DFT results

hydroxylated monoclinic ZrO2(-111) surface (4.5 bridging OH/nm²), surface Zr atom (bonded to 7 O; 1.6 Å below the adsorbate-free surface's top heavy atom) beside reacted H2S (split into SH (on Zr) and H (on O)), surface concentration Γ = 0.75 nm⁻² / r2SCAN on r2SCAN+rVV10 geometries (remark: other products may be lower) / Bader charge of Zr (ground state): 2.66 e / Bader charge of Zr (with the core hole, counting its charge): 2.72 e
HfZrO4 (space group Pc), vacancy of O, polar orthorhombic phase, Hf and Zr in alternate (001) planes, charge +2, on the O site with 2 Hf at 2.04 to 2.14 Å and 1 Zr at 2.17 Å, atom: Zr with 6 O at 2.02 to 2.19 Å, 2.4 Å from the defect / DFT (r2SCAN) / Bader charge of Zr (ground state): 2.63 e / change in the Bader charge of Zr (from the perfect crystal): -0.04 e